First-principles data

| Formula | Case | Functional | Remark | Bader charge of the reacting O atom at the transition state [e] | Bader charge of the reacting H atom at the transition state [e] | Bader charge of the reacting Si atom at the transition state [e] | Bader charge of the reacting N atom at the transition state [e] |
|---|---|---|---|---|---|---|---|
| amorphous SiO2 with a methylated surface, used as a model of SiOCH, having 2.8 Si-CH3 and 1.4 OH per square nanometer | reaction O-H* + SiMe2(NMe2)2 → O-SiMe2(NMe2)* + HNMe2 (SiMe2(NMe2)2 = bis(dimethylamino)dimethylsilane), 1.45 nm² supercell | r²SCAN+rVV10 | one patch of a glass that a learned potential made; the slab may have a lower form | -1.61 | 0.49 | 3.05 | -1.32 |